Q: What does r2SCAN+rVV10 give for a loss peak (mostly the antisymmetric N-H stretch of weakly hydrogen-bonded NH2 bonded to Si) in the infrared difference spectrum (after less before, reacting groups only, field normal to the surface, 20 cm-1 line width) of the step N-H* + Hf(NMe2)4 → N-Hf(NMe2)3* + HNMe2 on β-Si3N4(0001) with 6.0 NH2 and 6.0 NH per nm² (1.5 nm² cell) (remark: not checked against measurements; the product may have lower forms)?
A: The IR intensity loss per cell (equivalent single line of the same peak height) is 18 km/mol.

Q: What does r2SCAN+rVV10 give for a loss peak (mostly the Si-H stretch of SiH bonded to three Si) in the infrared difference spectrum (after less before, reacting groups only, field normal to the surface, 20 cm-1 line width) of the step Cl* + H* → HCl(g) (at the two atoms of one dimer (Si-Cl and Si-H)) on (001)-oriented silicon (2×1 surface, bare apart from the active site) (simulation cell of 2.4 nm²) (remark: not checked against measurements; this method's intensities are noisy on Si and Ge, and weak ones by twofold or more; the product may have lower forms)?
A: The IR intensity loss per cell (equivalent single line of the same peak height) is 14 km/mol.

Task: estimate the r2SCAN+rVV10 result for a loss peak (mostly the O-H stretch of weakly hydrogen-bonded OH bonded to Si) in the infrared difference spectrum (after less before, reacting groups only, field normal to the surface, 20 cm-1 line width) of the step O-H* + SiMe3Cl → O-SiMe2Cl* + CH4 on (101)-oriented alpha-cristobalite SiO$_{2}$ with 4.9 Q3 Si-OH surface sites per nm² (simulation cell of 1.6 nm²) (remark: not checked against measurements; the product may have lower forms).
Answer: IR intensity loss per cell (equivalent single line of the same peak height) 24 km/mol

Task: estimate the r2SCAN+rVV10 result for a loss peak (mostly the O-H stretch of hydrogen-bonded OH bonded to two Hf) in the infrared difference spectrum (after less before, reacting groups only, field normal to the surface, 20 cm-1 line width) of the step O-H* + ZnEt2 → O-ZnEt* + C2H6 on (-111) facet of monoclinic HfO$_{2}$ hydroxylated to 2.3 terminal and 2.3 bridging OH sites per nm² (simulation cell of 1.3 nm²) (remark: not checked against measurements; the product may have lower forms).
Answer: IR intensity loss per cell (equivalent single line of the same peak height) 38 km/mol

Q: What does r2SCAN+rVV10 give for a loss peak (mostly the symmetric Ge-H stretch of GeH3 bonded to Ge) in the infrared difference spectrum (after less before, reacting groups only, field normal to the surface, 20 cm-1 line width) of the step GeH3* → GeH* + H2(g) (at two bonded surface atoms (Ge-GeH3 and Ge-H)) on otherwise H-terminated Ge(110) (simulation cell of 1.4 nm²) (remark: not checked against measurements; this method's intensities are noisy on Si and Ge, and weak ones by twofold or more; the product may have lower forms)?
A: The IR intensity loss per cell (equivalent single line of the same peak height) is 47 km/mol.

Task: estimate the r2SCAN+rVV10 result for a loss peak (mostly the C-H stretch of CH3 bonded to Ru and Si; the lower in wavenumber of 2 such) in the infrared difference spectrum (after less before, reacting groups only, field normal to the surface, 20 cm-1 line width) of the step Cl* + SiMe3* → SiMe3Cl (earlier: SiMe3Cl dissociates at its bond to Cl) on clean (0001) surface of ruthenium (simulation cell of 1.0 nm²) (remark: not checked against measurements; the product may have lower forms).
Answer: IR intensity loss per cell (equivalent single line of the same peak height) 1.3 km/mol

Task: estimate the r2SCAN+rVV10 result for a loss peak (mostly the O-H stretch of OH bonded to two Al; the higher in wavenumber of 2 such) in the infrared difference spectrum (after less before, reacting groups only, field normal to the surface, 20 cm-1 line width) of the step O-H* + MoF6 → O-MoF5* + HF on hydroxylated α-Al$_{2}$O$_{3}$(0001) with a bridging OH density of 15.3 nm⁻² (simulation cell of 1.4 nm²) (remark: not checked against measurements; the product may have lower forms).
Answer: IR intensity loss per cell (equivalent single line of the same peak height) 38 km/mol

Q: What does r2SCAN+rVV10 give for a loss peak (mostly the C-H stretch of CH bonded to three C) in the infrared difference spectrum (after less before, reacting groups only, field normal to the surface, 20 cm-1 line width) of the step C-H* + MoO2Cl2 → C-MoO2Cl* + HCl on diamond(111), with one H on each top C atom (0.9 nm² cell) (remark: not checked against measurements; the product may have lower forms)?
A: The IR intensity loss per cell (equivalent single line of the same peak height) is 76 km/mol.

Task: estimate the r2SCAN+rVV10 result for a loss peak (mostly the O-H stretch of OH bonded to three Zn) in the infrared difference spectrum (after less before, reacting groups only, field normal to the surface, 20 cm-1 line width) of the step O-H* + MoO2Cl2 → O-MoO2Cl* + HCl on hydroxylated w-ZnO(0001) with a bridging OH density of 5.6 nm⁻² (simulation cell of 1.1 nm²) (remark: not checked against measurements; the slab has an unscreened polarization field; the product may have lower forms).
Answer: IR intensity loss per cell (equivalent single line of the same peak height) 2.6 km/mol

Q: What does r2SCAN+rVV10 give for a loss peak (mostly the O-H stretch of OH bonded to three Mg) in the infrared difference spectrum (after less before, reacting groups only, field normal to the surface, 20 cm-1 line width) of the step O-H* + SiMe3(NMe2) → O-SiMe3* + HNMe2 on hydroxylated MgO(111), with 13.1 bridging OH per nm² (simulation cell of 0.9 nm²) (remark: not checked against measurements; the product may have lower forms)?
A: The IR intensity loss per cell (equivalent single line of the same peak height) is 8.7 km/mol.

Q: What does r2SCAN+rVV10 give for a loss peak (mostly the Si-H stretch of SiH bonded to three Ge) in the infrared difference spectrum (after less before, reacting groups only, field normal to the surface, 20 cm-1 line width) of the step Si-H* + SiMe3(NMe2) → Si-SiMe3* + HNMe2 on H/Si$_{0.5}$Ge$_{0.5}$(100)-(2×1) with two H per dimer (one on each atom) (simulation cell of 1.2 nm²) (remark: not checked against measurements; this method's intensities are noisy on Si and Ge, and weak ones by twofold or more; one random arrangement of the alloy; the product may have lower forms)?
A: The IR intensity loss per cell (equivalent single line of the same peak height) is 20 km/mol.

Q: What does r2SCAN+rVV10 give for a loss peak (mostly the Si-H stretch of SiH bonded to three C; the higher in wavenumber of 2 such) in the infrared difference spectrum (after less before, reacting groups only, field normal to the surface, 20 cm-1 line width) of the step SiH4(g) → SiH3* + H* (at two bonded surface atoms (bare Si and bare C)) on otherwise H-covered 4H-SiC(11-20) (1.1 nm² cell) (remark: not checked against measurements; the product may have lower forms)?
A: The IR intensity loss per cell (equivalent single line of the same peak height) is 9.8 km/mol.

Task: estimate the r2SCAN+rVV10 result for a loss peak (mostly the N-H stretch of weakly hydrogen-bonded NH bonded to three Al) in the infrared difference spectrum (after less before, reacting groups only, field normal to the surface, 20 cm-1 line width) of the step N-H* + SiMe3(NMe2) → N-SiMe3* + HNMe2 on AlN(10-10) passivated with one NH$_{2}$ group on every outermost Al and one H atom on every outermost N (simulation cell of 0.9 nm²) (remark: not checked against measurements; the product may have lower forms).
Answer: IR intensity loss per cell (equivalent single line of the same peak height) 36 km/mol